Task: estimate the r²SCAN+rVV10 result for W₃Mn [Fm3̄m, #225].
Answer: cell volume per atom 15.0 A^3/atom

Q: What does r²SCAN+rVV10 give for KBa₃Bi₄O₁₂ [P4̄2m, #111]?
A: The net spin moment is 0.00 Bohr magnetons per atom.

Q: What does r²SCAN give for CuAl₃Sb₂Te₂(100) [P4̄m2, #115] (remark: may be polar)?
A: The surface energy is 0.58 J/m^2.

Task: estimate the r²SCAN result for zinc-blende GeC [F4̄3m, #216].
Answer: K0 190 GPa

Q: What does r²SCAN give for ZnGaPS [P3m1, #156]?
A: The net spin moment is 0.00 Bohr magnetons per atom.

Task: estimate the Boltzmann equation in r²SCAN result for Tl₂CdSnTe₄ [I4̄2m, #121] (temperature: 300).
Answer: average phonon linewidth-to-frequency ratio at 300 K from the Boltzmann transport equation with r2SCAN 15.70 %

Q: What does r²SCAN+rVV10 give for the (301̄) surface plane of hexachlorobenzene (C₆Cl₆)?
A: The surface energy is 0.13 J/m^2.

Task: estimate the HSE result for BaWNF₅ [P2₁, #4].
Answer: static dielectric constant ε0 6.9